Simulation summary

Crystal, System, Theory, Cd charge in Knizia's intrinsic atomic orbital scheme [e], "Intrinsic atomic orbital charge on the 1-hydroxyethane-1,1-diphosphonate ligand [e]", Mean IAO fragment charge per aquo ligand [e], IAO charge on the most positive H [e]
aqueous [Cd(C₂H₅O₇P₂)(H₂O)₄]⁻ ion, "octahedral, singlet, ligand bound by 2 phosphoryl O, protonated at alcohol O and phosphoryl O; ligand, in any protonation state: 1-hydroxyethane-1,1-diphosphonate", ωB97M-V/SMD//B3LYP-D4 with no outer waters, 1.58, -2.62, 0.01, 0.431